Computed values

[r²SCAN] a-HfO2/crystalline HfRe interface, with 2 interfacial O atoms per nm² (remark: a learned potential made the glass): electrode work function (WF) after interface cleavage = 4.173 eV, work per unit area to separate the interface without relaxation = 3.937 J m⁻²
[r²SCAN] Au on amorphous ZrO2 (remark: a learned potential made the glass): electrode work function (WF) after interface cleavage = 5.140 eV, work per unit area to separate the interface without relaxation = 0.396 J m⁻²
[r²SCAN] a-ZrO2/crystalline Ta3Tc interface, with 2 interfacial O atoms per nm² (remark: a learned potential made the glass): electrode work function (WF) after interface cleavage = 4.838 eV, work per unit area to separate the interface without relaxation = 3.382 J m⁻²
[r²SCAN] a-Al2O3/crystalline Hf3AlC4 interface, with 4.5 interfacial O atoms per nm² (remark: a learned potential made the glass): electrode work function (WF) after interface cleavage = 4.696 eV
[r²SCAN] a-ZrO2/LuPt interface (remark: a learned potential made the glass): electrode work function (WF) after interface cleavage = 3.256 eV, work per unit area to separate the interface without relaxation = 3.169 J m⁻²
[r²SCAN] a-HfO2/crystalline W3YN4 interface, with 7 interfacial O atoms per nm² (remark: a learned potential made the glass): electrode work function (WF) after interface cleavage = 4.360 eV
[r²SCAN] a-ZrO2/crystalline Cr3Ni interface (remark: a learned potential made the glass): electrode work function (WF) after interface cleavage = 4.139 eV, work per unit area to separate the interface without relaxation = 3.109 J m⁻²
[r²SCAN] a-ZrO2/crystalline AlTi interface, with 4.5 interfacial O atoms per nm² (remark: a learned potential made the glass): electrode work function (WF) after interface cleavage = 4.316 eV, work per unit area to separate the interface without relaxation = 3.199 J m⁻²
[r²SCAN] largely disordered Tl3Mo on amorphous ZrO2 with 7 O/nm² between them (remark: a learned potential made the glass): electrode work function (WF) after interface cleavage = 4.091 eV
[r²SCAN] a-HfO2/Bi interface (remark: a learned potential made the glass): electrode work function (WF) after interface cleavage = 4.112 eV, work per unit area to separate the interface without relaxation = 0.226 J m⁻²
[r²SCAN] a-HfO2/crystalline Nb3MoN4 interface, with 4.5 interfacial O atoms per nm² (remark: a learned potential made the glass): electrode work function (WF) after interface cleavage = 6.087 eV
[r²SCAN] a-ZrO2/Co3Rh interface (remark: a learned potential made the glass): electrode work function (WF) after interface cleavage = 4.452 eV, work per unit area to separate the interface without relaxation = 1.808 J m⁻²
[r²SCAN] crystalline PtRu on amorphous Al2O3 (remark: a learned potential made the glass): electrode work function (WF) after interface cleavage = 5.331 eV, work per unit area to separate the interface without relaxation = 1.434 J m⁻²
[r²SCAN] a-ZrO2/crystalline NbTc interface, with 4.5 interfacial O atoms per nm² (remark: a learned potential made the glass): electrode work function (WF) after interface cleavage = 4.698 eV, work per unit area to separate the interface without relaxation = 3.352 J m⁻²
[r²SCAN] a-ZrO2/largely disordered BaLa interface (remark: a learned potential made the glass): electrode work function (WF) after interface cleavage = 2.550 eV, work per unit area to separate the interface without relaxation = 3.973 J m⁻²
[r²SCAN] a-HfSiO4/Nb interface (remark: a learned potential made the glass): electrode work function (WF) after interface cleavage = 3.687 eV, work per unit area to separate the interface without relaxation = 2.272 J m⁻²
[r²SCAN] a-HfO2/largely disordered Ni3Nb interface, with 7 interfacial O atoms per nm² (remark: a learned potential made the glass): electrode work function (WF) after interface cleavage = 4.926 eV
[r²SCAN] a-ZrO2/Co3Os interface (remark: a learned potential made the glass): electrode work function (WF) after interface cleavage = 4.393 eV, work per unit area to separate the interface without relaxation = 2.128 J m⁻²
[r²SCAN] a-ZrO2/largely disordered Ca3Hf interface, with 4.5 interfacial O atoms per nm² (remark: a learned potential made the glass): electrode work function (WF) after interface cleavage = 2.956 eV
[r²SCAN] a-ZrO2/Ti3Tl interface (remark: a learned potential made the glass): electrode work function (WF) after interface cleavage = 3.510 eV, work per unit area to separate the interface without relaxation = 2.917 J m⁻²
[r²SCAN] a-Al2O3/crystalline HfMoN2 interface (remark: a learned potential made the glass): electrode work function (WF) after interface cleavage = 2.978 eV, work per unit area to separate the interface without relaxation = 1.809 J m⁻²
[r²SCAN] a-HfO2/Ca3W interface (remark: a learned potential made the glass): electrode work function (WF) after interface cleavage = 2.829 eV
[r²SCAN] a-HfO2/Hf3Pb interface (remark: a learned potential made the glass): electrode work function (WF) after interface cleavage = 3.624 eV, work per unit area to separate the interface without relaxation = 2.170 J m⁻²
[r²SCAN] Re3Ru on amorphous ZrO2 (remark: a learned potential made the glass): electrode work function (WF) after interface cleavage = 4.466 eV, work per unit area to separate the interface without relaxation = 2.607 J m⁻²
[r²SCAN] crystalline HfScN2 on amorphous HfO2 (remark: a learned potential made the glass): electrode work function (WF) after interface cleavage = 2.081 eV, work per unit area to separate the interface without relaxation = 2.182 J m⁻²
[r²SCAN] crystalline MoTaC2 on amorphous HfSiO4 with 4.5 O/nm² between them (remark: a learned potential made the glass): electrode work function (WF) after interface cleavage = 5.210 eV
[r²SCAN] a-HfO2/Tl interface (remark: a learned potential made the glass): electrode work function (WF) after interface cleavage = 3.489 eV, work per unit area to separate the interface without relaxation = 0.317 J m⁻²
[r²SCAN] a-HfSiO4/Tl3Lu interface (remark: a learned potential made the glass): electrode work function (WF) after interface cleavage = 3.479 eV, work per unit area to separate the interface without relaxation = 0.903 J m⁻²
[r²SCAN] crystalline ZrC on amorphous HfO2 with 2 O/nm² between them (remark: a learned potential made the glass): electrode work function (WF) after interface cleavage = 4.520 eV, work per unit area to separate the interface without relaxation = 3.404 J m⁻²
[r²SCAN] crystalline Re3Hf on amorphous Al2O3 with 7 O/nm² between them (remark: a learned potential made the glass): electrode work function (WF) after interface cleavage = 4.442 eV, work per unit area to separate the interface without relaxation = 2.792 J m⁻²
[r²SCAN] crystalline Ir3V on amorphous Al2O3 with 7 O/nm² between them (remark: a learned potential made the glass): electrode work function (WF) after interface cleavage = 5.845 eV, work per unit area to separate the interface without relaxation = 2.252 J m⁻²
[r²SCAN] a-ZrO2/Al3Cd interface (remark: a learned potential made the glass): electrode work function (WF) after interface cleavage = 4.133 eV, work per unit area to separate the interface without relaxation = 1.882 J m⁻²